DFT results

F interstitial at the Σ11 (113)/[1-10] symmetric tilt GB in CoSi2 (fluorite structure), one solute atom per 0.94 nm² | RPBE (remark: not checked against measurements; it's nearly two separate defects in one place) | segregation energy from its most stable form, which pushes one Co off its site into an interstice, in bulk CoSi2 (negative if bound) (most stable site) -1.55 eV
ZrSiO4 [I41/amd], Al on Si's site next to P on Si's site, charge +1, spin 1/2, about Cs symmetry, nucleus: O with 1 Al at 1.81 Å and 2 Zr at 2.23 to 2.34 Å, with the most spin | DFT-HSE06 | principal ¹⁷O hyperfine value (smallest in size) 77.6 MHz | principal ¹⁷O hyperfine value (middle in size) 79.7 MHz | principal ¹⁷O hyperfine value (largest in size) -299 MHz | core-polarization part of the isotropic ¹⁷O hyperfine coupling 106 MHz